We ran r²SCAN+D4 on SrLaZn<sub>2</sub>Si<sub>2</sub> (P-3m1) and found that its volume is 22.9 Å³/atom.

We ran r2SCAN on Zr2SiGeO8 (I-4m2) and found that its energy of formation is -3.14 eV/atom.

We ran r2SCAN on Pt<sub>5</sub>B<sub>2</sub> (C2/c) and found that its volume is 13.4 Å³/atom.

When a free-standing 2D crystal of ZrSn<sub>2</sub>S<sub>2</sub>Se<sub>4</sub> (Cm) (thickness of 2 layers) is calculated with rSCAN, the calculated band gap is 0.64 eV.

We ran optB88-vdW on Sr<sub>2</sub>PtAl (R3m) (remark: doubtful: it includes the strain energy of another functional's geometry) and found that its energy of formation is -0.71 eV/atom.

We ran r²SCAN+D3(BJ)-ATM+SOC on the (11-20) surface of BaYPt2P2 (P-3m1) (6.2 Å film) and found that its density of states within about 0.2 eV of the Fermi level is 0.763 states/eV per atom.

When the (10-10) surface of BaRh2Sb (R-3m) (5.2 Å film) is calculated with r2SCAN, the mean distance to the nearest neighbour is 2.625 Å, the distance between the film's outermost nuclei is 3.922 Å and the shortest distance between two atoms is 2.476 Å.

When Li substituting for Pd (next to 3 In and 9 Pd) in Pd2CuIn (P3m1) (12.5% Li) is calculated with r2SCAN, the lattice constant a is 2.939 Å, the lattice constant c is 8.520 Å, the mean distance from the doped site to its 12 nearest neighbours is 2.887 Å and the change in volume per atom is 0.347 %.

When the (10-10) surface of Nb4Mo3Ru2 (P-3m1) (7.7 Å film) is calculated with r2SCAN, the mean distance to the nearest neighbour is 2.583 Å, the distance between the film's outermost nuclei is 6.299 Å and the shortest distance between two atoms is 2.502 Å.

We ran r2SCAN on neutral antisite Ta on the Ru sublattice (next to 4 Ta and 4 Ti) in Ti<sub>3</sub>Ta<sub>2</sub>NbRu<sub>6</sub> (P-3m1) (36 atoms per supercell) and found that its mean outward shift of the defect site's first shell of neighbours is -0.001 Å and its largest shift of a host atom is 0.041 Å.

When the NbMnRuIr(1 1 0) surface (F-43m) (slab thickness = 8.7 Å) is calculated with LDA, the net moment is 0.96 μB/atom.

When Sc on the Hf site in HfAsP (P4/nmm) (1 out of 8) is calculated with SCAN+rVV10, the density of states within about 0.4 eV of the Fermi level is 0.313 states/eV per atom.

When the InAuAs<sub>2</sub>(0 1 0) surface (C2/m) (slab thickness = 7.4 Å) is calculated with HSE06, the work function is 4.59 eV.

When Te on the Se site (site 1 of 6) in a sheet of ordered W<sub>0.2</sub>Mo<sub>0.8</sub>S<sub>0.8</sub>Se<sub>1.2</sub> (1 out of 12) is calculated with LDA (remark: doubtful), the ionization energy is 6.02 eV.

We ran RPA@PBEsol on NiRu<sub>7</sub> (P-6m2) (remark: doubtful: it includes the strain energy of another functional's geometry) and found that its energy of mixing from Ru and Ni in the P63/mmc structure is 61.44 meV/atom.

When La substituting for Y in YPtSn (P31m) (1 in 9) is calculated with PBEsol, the density of states within about 0.4 eV of the Fermi level is 0.344 states/eV per atom.

When the MgCd<sub>2</sub>Te<sub>3</sub>(1 1 0) surface (Cmc2<sub>1</sub>) (slab thickness = 4.5 Å) is calculated with HSE06, the surface energy is 0.21 J/m2.

We ran PET-OMat-S (machine-learned potential) on a neutral Se-on-Sn antisite in K2SnSe3 (P-1) (36-atom cell, from the pure elements) and found that its defect formation energy is 1.91 eV.

We ran r²SCAN+D3(BJ) on vanadium disulfide (Cmcm) and found that its volume is 17.3 Å³/atom.

We ran r2SCAN on Sb substituting for P in Ga4NPAs2 (Pmm2) (1 in 4) and found that its density of states within about 0.4 eV of the Fermi level is 0.029 states/eV per atom.

We ran HISS+SOC on the LaPtAuSi<sub>2</sub>(1 0 0) surface (P4/nmm) (slab thickness = 12.9 Å) (remark: doubtful: it includes the strain energy of another functional's geometry) and found that its surface energy is 1.51 J/m2.

We ran PBEsol on the Rh<sub>3</sub>Ni(1 1 0) surface (Pmmm) (slab thickness = 8.6 Å) and found that its surface energy is 2.36 J/m2.

When the CaZrIr<sub>2</sub>Al(1 0 0) surface (I-4m2) (slab thickness = 4.2 Å) is calculated with LDA (remark: doubtful), the density of states within about 0.2 eV of the Fermi level is 0.738 states/eV per atom.

When the (100) face of tetragonal DyCo2Ge2 (I4/mmm, tetragonal) (3.9 Å film) is calculated with PBEsol, the density of states within about 0.2 eV of the Fermi level is 2.244 states/eV per atom, the spin polarisation near the Fermi level is -72.76 % and the largest spin moment on one atom is 4.602 μB.

We ran HSE06 on Au substituting for Cu in CaCu3Ir4O12 (Im-3) (1 in 6) and found that its substitution energy is 1.40 eV.

We ran r2SCAN on the ReCr<sub>2</sub>O<sub>6</sub>(1 0 0) surface (P4<sub>2</sub>/mnm) (slab thickness = 6.7 Å) and found that its surface energy is 1.71 J/m2.

When the (010) surface of MgZn2S2Te (Imm2) (10.2 Å film) is calculated with HSE12, the calculated smallest direct gap is 2.430 eV.

When La3Pd6Zn2Al (P-3m1) is calculated with PET-OMAD-S (machine-learned potential) (remark: without LO-TO splitting), the top optical phonon is 334 cm-1.

We ran r2SCAN on neutral antisite Si on the Ni sublattice in Ta<sub>2</sub>RuNiSi<sub>2</sub> (R3m) (24 atoms per supercell) and found that its net spin moment of the cell is 0.000 μB and its largest spin moment on one atom is 0.000 μB.

When the CaCu<sub>3</sub>(11-20) surface (R-3m) (slab thickness = 6.2 Å) is calculated with r2SCAN, the mean distance to the nearest neighbour is 2.505 Å, the distance between the film's outermost nuclei is 4.066 Å and the shortest distance between two atoms is 2.381 Å.

We ran r2SCAN on a neutral interstitial O atom in AlB2-type hafnium diboride (24-atom simulation cell, Hf-rich chemical potentials) (remark: doubtful) and found that its defect formation energy is 2.09 eV.

We ran r²SCAN+rVV10 on Ir on the Rh site in RhPt<sub>5</sub>In<sub>2</sub> (Pbam) (1 out of 4) and found that its density of states within about 0.4 eV of the Fermi level is 0.731 states/eV per atom.